{"formula": "Si2N2O", "sg": "Cmc21", "case": "Sb on Si's site, in its lowest form at each charge", "xc": "HSE06", "remark": "the supercell may bias an open shell's anisotropy; not checked against measurements", "transition level above the valence band top at a hydrostatic volume change of -1.5% (+1/0) [eV]": 3.222, "transition level above the valence band top at a hydrostatic volume change of +1.5% (+1/0) [eV]": 3.120, "transition level above the valence band top at -2% biaxial strain in the (001) plane (+1/0) [eV]": 3.389, "transition level above the valence band top at +2% biaxial strain in the (001) plane (+1/0) [eV]": 3.046, "transition level above the valence band top at -1% strain under uniaxial stress along [100] (+1/0) [eV]": 3.238, "transition level above the valence band top at +1% strain under uniaxial stress along [100] (+1/0) [eV]": 3.087}
{"formula": "4H-SiC", "sg": "P63mc", "case": "Cd on Si's site, on the hexagonal site of Si, net spin 1 μB at charge -1 and 0 μB at charge -2", "xc": "HISS", "remark": "from an extrapolated curve; such barriers missed their lab check, and real ones can be far lower", "classical capture barrier from the configuration-coordinate curves (hole capture at charge -2) [eV]": 1.36}